* Ta3MoS8 (P63/mmc): r2SCAN+rVV10 barrier height for layer gliding 1.98 meV/Å^2, sliding energy barrier (higher value if there are two interlayer gaps) 1.98 meV/Å^2
* Ba4SiAs4 (P-43n), (211) surface: r2SCAN+rVV10 γ_surf 0.80 J m⁻²